C14H14Cl2N4Pb (P2/c), (001) surface, ending in Cl (out of CCl) over H, Pb, C, NH, CCl and H and, on the other side, ending in H over C, NH, C (out of CCl), 2 H, CH, C, H, C, H, CN, C, C, CN, H, C, H, C, CH, 2 H, CCl, NH, C, H, Pb, H, C, NH, CCl and 2 H; r²SCAN+rVV10; averaged surface energy E_surf: 0.16 J/m^2; mean surface stress (fxx + fyy)/2 (tension positive): 0.1 N/m
FeSe2 (Pa-3), Sb on Se's site, in the growth that favours it most; r²SCAN with HSE06 band edges; energy of defect formation with the Fermi level at the gap centre: 2.21 eV
Be2TeSe (I-42d, No. 122), arsenic dopant on a selenium site; r²SCAN with HSE06 band edges; no. of unpaired e⁻ (charge 0): 1; no. of unpaired e⁻ (charge -1): 0.00
CaC2-type BaO2, chlorine dopant on an oxygen site; r²SCAN with HSE06 band edges; charge-state transition level (0/1+) referenced to the VBM: 1.71 eV; charge-state transition level (0/1+) under the CBM: 2.11 eV; charge-state transition level (1-/0) referenced to the VBM: 1.91 eV; charge-state transition level (1-/0) under the CBM: 1.91 eV
Ruddlesden–Popper Ru3Sr4O10 (Cmce, No. 64), (001) facet, 3 O termination above Sr4Ru3O4; r2SCAN; work function Φ: 4.0 eV
AlSbAs (As content 74.5%) (F-43m, No. 216), random solid solution; r²SCAN+rVV10; atomic volume: 24 A^3/atom
BaCu2As2 (I4/mmm), (001) surface, ending in half a plane of Ba over As; r2SCAN; work function Φ: 1.7 eV
P4ON6 (Pnnm, No. 58), copper at an interstitial site; r²SCAN with HSE06 band edges (remark: further charges may be stable); charge-state transition level (1+/2+) referenced to the VBM: 0.59 eV; charge-state transition level (1+/2+) under the CBM: 5.43 eV; charge-state transition level (1-/1+) referenced to the VBM: 3.51 eV; charge-state transition level (1-/1+) under the CBM: 2.51 eV
GaAs, pair made of a sulfur dopant on an arsenic site and an arsenic vacancy; HSE06 (remark: S_As–v_As(-1) can rearrange into a lower defect; the host may rearrange around S_As–v_As(-1); S_As–v_As can rearrange into a lower defect); total magnetic moment in charge state -1: 1 μ_B
GaFe14Mn (Cmmm, No. 65), (010) facet, MnFe6Ga termination above 8 Fe; r2SCAN; work function Φ: 4.7 eV
ZrOTe (P4/nmm, No. 129), aluminum dopant on a zirconium site, in the growth limit that most favours this defect; r²SCAN+rVV10 with HSE06 band edges; E_form at the VBM (q = +1): 1.77 eV; E_form at the VBM (q = -1): 2.34 eV
Al2Fe3Si3 (P-1, No. 2), (001) facet, Si termination above Fe, from the bulk band edges; r2SCAN; ionization energy: 4.5 eV
ZnO, pair made of a silicon dopant on a zinc site and a zinc vacancy; HSE06; binding energy of the complex (energy cost of separating the pair) for (Si_Zn–V_Zn)²⁺ from Si_Zn²⁺ + V_Zn⁰: 0.85 eV; binding energy of the complex (energy cost of separating the pair) for (Si_Zn–V_Zn)¹⁺ from Si_Zn²⁺ + V_Zn¹⁻: 1.57 eV; binding energy of the complex (energy cost of separating the pair) for (Si_Zn–V_Zn)⁰ from Si_Zn²⁺ + V_Zn²⁻: 2.14 eV
ScGe0.5Si0.5 (Cmcm), random alloy; r2SCAN; mean first-shell distance R for Sc–Ge pairs: 2.85 Å; mean first-shell distance R for Sc–Si pairs: 2.83 Å; average NN distance d(Ge–Ge): 2.59 Å; mean first-shell distance R for Ge–Si pairs: 2.51 Å; average NN distance d(Si–Si): 2.45 Å
V2InO6 (P-1, No. 2), (110) facet, 2 O termination above 2 O and V2O, from the bulk band edges; HSE06; ionization energy: 6.9 eV
HgSrGeSe4 (Ama2, No. 40), (100) facet, half a layer of Sr termination above Se; r²SCAN+rVV10; outward shift δz of outer Sr atoms with respect to mid-slab: -0.67 Å